Calculations on Lu<sub>2</sub>AuS<sub>2</sub>F<sub>3</sub> in R-3m with DFT-HSE06 yield a calculated band gap of 3.62 eV.

With DFT-PBE, we obtain for CdI2-type VCl2 in P-3m1 a calculated least direct gap of 1.53 eV.

With DFT-PBE, we obtain for Gd<sub>2</sub>MgCu<sub>2</sub> in P4/mbm a volume of 22.3 Å³/atom.

Calculations on FeTaO<sub>4</sub> in I4<sub>1</sub>md with r2SCANh yield a band gap by r2SCANh of 3.02 eV.

With DFT-r2SCAN, we obtain for Li<sub>9</sub>Mg<sub>3</sub>Ir<sub>4</sub> in P-43m (non-spin-polarized) a density of 6.59 g/cm³, a cohesive energy of 3.08 eV/atom and a states at Fermi level of 0.34 per eV per atom.

Calculations on PaNiGa in F-43m with DFT-r2SCAN yield a formation energy of -0.47 eV/atom.

Calculations on PuF<sub>4</sub> in I4<sub>1</sub>/amd with DFT-r2SCAN yield a density of 6.89 g/cm³ and a cohesive energy of 5.15 eV/atom. In experiments on PuF4 (monoclinic, ZrF4 type, C2/c), the density is 7 g/cm³.

With DFT-r2SCAN, we obtain for Ba<sub>2</sub>SrZr<sub>2</sub>O<sub>7</sub> in Cc a formation energy of -3.47 eV/atom.

Calculations on V<sub>6</sub>Co<sub>5</sub>Ge<sub>5</sub> in I-4 with DFT-r2SCAN yield a formation energy of -0.30 eV/atom.

With DFT-r2SCAN, we obtain for Mn<sub>2</sub>FeH<sub>5</sub> in I4mm a calculated least direct gap of 0.79 eV.

Calculations on PaMnSi<sub>2</sub> in Pnma with DFT-r2SCAN yield a largest atomic moment of 2.61 μB, a magnetisation of 0.00 T, a size of the spin polarisation at Fermi level of 0.0 % and a lead of parallel spins over the best other order of -19 meV per magnetic atom.

Calculations on Sm2Y2BiSb in I4mm with DFT-r2SCAN yield a density of 7.46 g/cm³, an energy above competing phases of 23 meV/atom and a states at Fermi level of 0.85 per eV per atom.

With DFT-PBE, we obtain for BeZrO<sub>2</sub>S in C222<sub>1</sub> a bulk modulus of 175 GPa.

Calculations on Ti<sub>8</sub>O<sub>11</sub> in Cm with r2SCAN+U yield a density of 4.45 g/cm³, an energy above competing phases of 59 meV/atom and a states at Fermi level of 0.12 per eV per atom.

With DFT-r2SCAN, we obtain for Ta<sub>3</sub>O<sub>7</sub>F in Cmmm a shear modulus of 128 GPa and a Young's modulus of 330 GPa.

With DFT-r2SCAN, we obtain for CsMgH<sub>3</sub> in R-3m a density of 3.20 g/cm³, an energy above competing phases of -1 meV/atom and a cohesive energy of 2.21 eV/atom.